Calculated properties

Ta2C (space group P-3m1), Mo migration by the vacancy mechanism, on Ta's site, paired with a vacancy of Ta
functional: RPBE on r2SCAN geometries
remark: not checked against measurements; activation energies built on it missed their lab check
E_m in the (001) plane: 3.13 eV
upper limit on the migration energy for diffusion in all three dimensions: 5.64 eV
maximum saddle-point energy of the dopant-moving jumps, with the lowest dopant–vacancy pair as zero: 3.13 eV

diffusion of the Sc vacancy along the coincidence interface of Al3Sc(111) with Ta-terminated WC-type TaN(0001), 1:4 coincidence cell, rotation angle 0°, TaN strained by -1.6% and -1.6%
functional: RPBE
remark: the same calculation in r2SCAN missed its lab check; an idealized interface
migration barrier along [101̄]: 3.03 eV
migration barrier along [1̄21̄]: 3.03 eV
lowest-direction migration energy relative to bulk: -0.20 eV
migration barrier in the easiest direction minus the bulk's, plus the segregation energy: 0.05 eV

wurtzite zinc monoxide (space group P6₃mc, #186), diffusion of oxygen-site nitrogen via oxygen vacancies, path: the lowest for long-range travel within one plane, charge +1
functional: HSE06 hybrid DFT
remark: not checked against measurements
migration energy barrier: 1.59 eV

Y vacancy on Al-terminated D019 Al3Y(10-11), ideal bulk truncation, energetically most favorable termination
functional: RPBE
remark: the same calculation in r2SCAN missed its lab check on pure metals' adatoms; its lowest form is Al vacancy plus Al on Y's site; a lower path may exist; this ideal face wouldn't be stable in equilibrium
hopping barrier across [010]: 3.42 eV
ΔE_f + ΔE_m for diffusive transport perpendicular to [010], stoichiometric crystal at 300 °C: 3.84 eV
migration barrier across [010] relative to the lowest metastable state on the path: 3.00 eV

C (space group Fd-3m), N migration by the vacancy mechanism, path: the lowest for long-range travel, on C's site, paired with a vacancy of C, charge 0
functional: r2SCAN meta-GGA
migration energy barrier: 5.66 eV

diffusion of the Ni vacancy in bulk MnP-type NiSi
functional: r2SCAN meta-GGA
remark: not checked against measurements
activation energy for migration: 2.12 eV

diamond-cubic germanium, Snᵢ migration, path: the lowest for long-range travel, charge +2
functional: r2SCAN meta-GGA
migration energy barrier: 1.29 eV

Al (space group Fm-3m), Ta migration by the vacancy mechanism, path: the lowest for long-range travel, on Al's site, paired with a vacancy of Al
functional: RPBE
migration energy barrier: 2.05 eV

HfSi₂ (hafnium disilicide) (space group Cmcm, #63), V_Hf-V_Si divacancy
functional: RPBE
remark: the same calculation in r2SCAN missed its lab check on diffusion in compounds; a lower path may exist
migration barrier along the a axis: 2.16 eV
activation energy for diffusion along a (formation + migration), stoichiometric crystal at 300 °C: 3.63 eV
activation energy for migration along [001]: 2.00 eV
E_a of diffusion along [001], formation energy included, stoichiometric material at 300 °C: 3.47 eV

diffusion of the Al self-interstitial along the coincidence interface of CoAl(110) with Si-terminated 3C-SiC(111), matched at 8:11 surface cells, rotated by 12.4°, SiC strained by 3.1% and -3.3%
functional: RPBE
remark: the same calculation in r2SCAN missed its lab check; an idealized interface; metastable, as the host can rebuild around the defect; the host has moments that may be an artifact; not relaxed in its magnetic state; the interface was relaxed in a higher electronic state
migration barrier along [11̄0]: 1.55 eV

NbC (columbium carbide) (space group Fm3̄m, #225), V_{Nb} migration, diffusion of the material's own atoms
functional: r2SCAN meta-GGA
remark: not checked against measurements; activation energies built on it missed their lab check
E_m (3D): 4.95 eV

TiSi (titanium monosilicide) (space group Pnma, #62), Ti_Si-V_Si pair
functional: RPBE
remark: the same calculation in r2SCAN missed its lab check on diffusion in compounds; a lower path may exist; uses lower magnetic states in which it wasn't relaxed
migration barrier along the a axis: 2.78 eV
activation energy for diffusion along a (formation + migration), stoichiometric crystal at 300 °C: 7.27 eV
activation energy for migration along [001]: 2.78 eV
E_a of diffusion along [001], formation energy included, stoichiometric material at 300 °C: 7.27 eV